Simulation summary

Ti$_5$Ir (Cmmm) | DFT (PBEsol) | lowest optical phonon at the zone centre (negative if imaginary) 99.08 cm⁻¹
SnSi3 (Cm), +3% biaxial strain in the (001) plane, other dimensions held | r2SCAN meta-GGA | lowest optical phonon at the zone centre (negative if imaginary) 67.58 cm⁻¹
Ru$_2$CuNi (Pmm2) | DFT (PBEsol) | lowest optical phonon at the zone centre (negative if imaginary) 131.9 cm⁻¹ | electron-phonon coupling constant λ 0.307 | electrons' mean free path at 300 K 6.369 nm
Al4NP2As (Pmm2), +0.5% uniaxial strain along [001] | r2SCAN meta-GGA | lowest optical phonon at the zone centre (negative if imaginary) 103.8 cm⁻¹
LaFe$_2$Ge$_2$ (I4/mmm), +1.6% uniaxial strain along [100] | DFT-LDA | lowest optical phonon at the zone centre (negative if imaginary) 125.7 cm⁻¹
Ta$_2$HfAsP$_2$ (Amm2) | DFT (PBEsol) | lowest optical phonon at the zone centre (negative if imaginary) 105.4 cm⁻¹ | electron-phonon coupling constant λ 0.415 | electrons' mean free path at 300 K 3.599 nm
Ra2AuInO4 (P4/mmm), +1.5% biaxial strain in the (110) plane, other dimensions held | HSE06 hybrid DFT | lowest optical phonon at the zone centre (negative if imaginary) 49.61 cm⁻¹
IrSbTe (Pca21) | r2SCAN meta-GGA | lowest optical phonon at the zone centre (negative if imaginary) 94.97 cm⁻¹ | mean lattice thermal conductivity at 300 K 16.70 W/(m K) | mean lattice thermal conductivity at 300 K with a single isotope of each element 17.34 W/(m K)